First-principles data

r2SCAN gives NaIBr6 (R-3) a second-order elastic constant C33 of 23.73 GPa, a second-order elastic constant C44 of 6.12 GPa, an isotropic Poisson ratio (VRH) of 0.292, a longitudinal sound velocity v_l (polycrystalline) of 2.281 km s⁻¹, a S-wave velocity of the polycrystalline material of 1.236 km s⁻¹ and a Debye temperature Θ_D from the average sound velocity of 127.7 K.

PBEsol gives rhombohedral MgSc2GeO6 (R3) a second-order elastic constant C33 of 234.2 GPa, a second-order elastic constant C44 of 84.18 GPa, an isotropic Poisson ratio (VRH) of 0.284, a longitudinal sound velocity v_l (polycrystalline) of 7.927 km s⁻¹, a S-wave velocity of the polycrystalline material of 4.355 km s⁻¹ and a Debye temperature Θ_D from the average sound velocity of 658.5 K.